At the MACE-MPA-0+D3(BJ) (machine-learned potential) level, monoclinic SrGa4Se7 (strontium gallium selenide) in C2/c, #15 shows a lowest optical phonon frequency at Γ (imaginary shown as negative) of 18.46 1/cm. According to PBEsol, rhombohedral ZnHfO3 (zinc hafnium oxide) in R-3, #148 has a modulus of rigidity (Hill average) of 39.82 GPa, a Hill-averaged Young's modulus of 110.8 GPa, an elastic modulus C11 of 298.6 GPa, an elastic modulus C12 of 167.6 GPa and an elastic modulus C13 of 101.2 GPa. According to PBEsol, trigonal HfTi2SiC4 in P3m1, #156 has a formation energy per atom of -0.16 eV per atom. At the PBEsol level, Cu2AgZn in P4mm shows an average DOS within approximately ±0.2 eV of the Fermi level of 0.289 states/eV per atom, a mean carrier speed at the Fermi energy of 10.50 10⁵ m/s, a direction-averaged Drude plasma frequency of 8.753 eV, an in-plane Drude plasma frequency of 8.817 eV, a Drude ħω_p (c-axis component) of 8.623 eV and a product of resistivity and electron mean free path, averaged over directions of 7.386 10⁻¹⁶ Ω m². According to r2SCAN, Cs3TlF4 in R3m (+2% biaxial strain in the (0001) plane, other dimensions held) (remark: without LO-TO splitting) has a maximum zone-center phonon frequency (no LO-TO splitting) of 216 1/cm. At the HSE06 level, trigonal NbMo2RuN4 (niobium molybdenum ruthenium nitride) in P3m1, #156 (remark: doubtful: it includes the strain energy of another functional's geometry) shows a formation energy per atom of -0.36 eV per atom. According to r2SCAN, rock-salt AgCl (uniaxial [111] strain of -1.6%) has a strain energy per atom of 0.273 meV per atom and a σ_uniaxial (tensile > 0) of -0.251 GPa. At the vdW-DF-cx level, monoclinic KLiMgO2 (potassium lithium magnesium oxide) in C2/m, #12 (remark: doubtful: it includes the strain energy of another functional's geometry) shows a formation energy per atom of -2.10 eV per atom. According to M06-SX, hexagonal SiGe in P-6m2, #187 (pressurized to 1.5 GPa) has an atomic volume of 20.6 Å3/atom. At the PBEsol level, tetragonal intermetallic Sc2PdCu in P4/mmm, #123 (remark: doubtful) shows a phonon resistivity ρph perpendicular to c at T = 300 K of 17.34 uOhm cm and a total EPC strength λ of 0.466. According to r2SCAN, LaTiBiO6 in P312 (on the lattice of LaZrBiO6) has a lowest optical phonon frequency at Γ (imaginary shown as negative) of 55.78 1/cm. According to HSE06, cubic Zn2Si (zinc silicide) in Fm-3m, #225 has an atomic volume of 17.2 Å3/atom. According to r2SCAN+D3(BJ), In4O4I3Br in Cm has an electron band mass of 0.22 m_e. At the LDA level, tetragonal LiCa2SbO in P4/mmm, #123 shows a computed bandgap of 0.27 eV. According to SCAN+rVV10, monoclinic K2Li4LaAcAs4 in C2/m, #12 has a reciprocal of the direction-averaged inverse hole effective mass of 0.389 m_e. According to r2SCAN, tetragonal Mg2SeTe in P4/mmm, #123 has an electron band mass of 0.26 m_e. According to r2SCAN+D3(BJ), cubic Rb3KH4 (rubidium potassium hydride) in Pm-3m, #221 has an atomic volume of 25.3 Å3/atom. According to r2SCAN, CoNiCuAl2 in P3m1 (+3% shear strain between [0001] and [1-100]) has a lowest optical phonon frequency at Γ (imaginary shown as negative) of 141.3 1/cm. At the r2SCAN+SOC level, TaRu5Si4 in P4/mmm (+0.75% biaxial strain in the (110) plane) shows an average DOS within approximately ±0.2 eV of the Fermi level of 0.354 states/eV per atom and a ⟨σ∥⟩ (tension positive) of 2.770 GPa. According to r2SCAN+D3(BJ), monoclinic Be4Si3CN8 in C2, #5 (uniaxial [001] strain of -3.6%) has an atomic volume of 7.8 Å3/atom. According to PBEsol, Zn2Cd3SSe4 in Imm2 (+0.75% biaxial strain in the (001) plane) has a strain energy per atom of 0.489 meV per atom and a ⟨σ∥⟩ (tension positive) of 0.415 GPa. At the rev-vdW-DF2 level, monoclinic La4AsPI4 in C2/m, #12 shows an atomic volume of 36.2 Å3/atom. At the PET-OMat-S (machine-learned potential) level, tetragonal Re3Si4 (rhenium silicide) in I4/mmm, #139 (remark: without LO-TO splitting) shows a maximum zone-center phonon frequency (no LO-TO splitting) of 418 1/cm. At the r2SCAN level, orthorhombic intermetallic TiMnMo in Imma, #74 (remark: doubtful) shows a total magnetic moment per atom of 0.41 μB/atom.